Calculated properties

r²SCAN gives tetragonal Pd₇MgSe₂ [I4/mmm] a product of resistivity and electron mean free path along the least favourable axis of 15.1 ×10⁻¹⁶ Ω m². r²SCAN+U predicts that monoclinic PtMnCuO₆ [C2/c] has a product of resistivity and electron mean free path along the least favourable axis of 94.3 ×10⁻¹⁶ Ω m² and a degree of spin polarization of the current of 100 %. r²SCAN predicts that rhombohedral InPt₄Sc₃ [R3̄m] has a product of resistivity and electron mean free path along the least favourable axis of 12.5 ×10⁻¹⁶ Ω m². r²SCAN gives orthorhombic Al₁₄ZnAg [Amm2] a product of resistivity and electron mean free path along the least favourable axis of 9.59 ×10⁻¹⁶ Ω m².